Calculated properties

[PBEsol] Na2Ba (P63/mmc): theoretical E_gap = 0.00 eV